Calculated properties

crystal	space group	system	functional	remark	result
CLaMn	P4/nmm	-	r2SCAN+SOC	-	orbital moment of Mn for c-axis magnetisation 0.017 Bohr magnetons; Mn orbital magnetic moment (spin quantization axis along a) 0.015 Bohr magnetons
Th4Pt3Au	Imm2	-	r2SCAN	-	EFG tensor eigenvalue Vzz for Au 15.1 ×10²¹ V/m²; η of the EFG at Au 0.43; Au quadrupolar coupling magnitude 200 MHz; highest Au NQR frequency 103 MHz
Au2HfPd6	P4_2/mnm	recoil-free γ-ray resonance absorption by gold-197	r2SCAN	-	Au quadrupole splitting -1.11 mm/s; EFG tensor eigenvalue Vzz for Au -10.4 ×10²¹ V/m²; η of the EFG at Au 0.01
GaNbO6Sr2	I4/m	iron on the niobium site (Fe(Nb)), at the defect's most favorable μ limit	r2SCAN with HSE06 band edges	further charges may be stable	formation energy E_f of the defect with charge +3 for a Fermi level at the top of the valence band 0.03 eV; formation energy E_f of the defect with charge +2 for a Fermi level at the top of the valence band -0.14 eV; formation energy E_f of the defect with charge +1 for a Fermi level at the top of the valence band -0.12 eV; formation energy E_f of the defect with charge 0 for a Fermi level at the top of the valence band 0.73 eV; formation energy E_f of the defect with charge -1 for a Fermi level at the top of the valence band 2.86 eV; formation energy E_f of the defect with charge -2 for a Fermi level at the top of the valence band 5.07 eV
Na4NpSe5	I4/m	-	r2SCAN+rVV10	-	formation energy relative to the convex hull 100 meV/atom
IrMnO6Pb	P-31c	recoil-free γ-ray resonance absorption by iridium-193	r2SCAN	-	Ir quadrupole splitting 1.82 mm/s; EFG tensor eigenvalue Vzz for Ir 11.8 ×10²¹ V/m²; η of the EFG at Ir 0.00
O6PdPt2Zn	Cmmm	-	r2SCAN	-	electron polaron effective mass 3.0 mₑ
Ag2F8FeSr	P2/m	-	r2SCAN+U shifted to the HSE06 gap	-	η_max of an ideal 0.5 μm thick solar cell (direct transitions only) 24.4 %
Ba3Sr2In3	Immm	-	r2SCAN	-	EFG tensor eigenvalue Vzz for Sr 4.81 ×10²¹ V/m²; η of the EFG at Sr 0.04; Sr quadrupolar coupling magnitude 35.5 MHz; highest Sr NQR frequency 5.91 MHz
CoPt3	Pm-3m	-	r2SCAN0	-	enthalpy of formation -0.4 eV atom⁻¹
AlCoRuTi	F-43m	-	HSE06+SOC	-	intrinsic electrical conductivity divided by the relaxation time at 600 K 0.0087 ×10¹⁸ per Ω m s; intrinsic electrical conductivity divided by the relaxation time at 900 K 0.20 ×10¹⁸ per Ω m s
BiF6KLi	P-31c	-	r2SCAN	-	formation energy relative to the convex hull 96 meV/atom; cohesion energy 3.72 eV atom⁻¹; ρ 4.05 g/cm3; ΔEf with SOC -2.550 eV atom⁻¹
La3Se6Ti	Cmc2_1	-	r2SCAN	-	Curie transition temperature 10 K; magnon stiffness 58 meV Å²
B2CoO6Sr2	C2/m	temperature: 300 K	r2SCAN+U	-	grain-interior phonon thermal conductivity parallel to a at 100 nm grain size 3.0 W/(m K); lattice thermal conductivity along the b axis within a single 100 nm grain 3.0 W/(m K); intragrain lattice thermal conductivity along c for a grain size of 100 nm 2.6 W/(m K)
O7Pu2Rb	Imma	-	r2SCAN	-	computed energy gap including spin-orbit interaction 0.41 eV
InLa4Y	P2_1/m	-	r2SCAN	-	magnetization M 0.0 Bohr magnetons per atom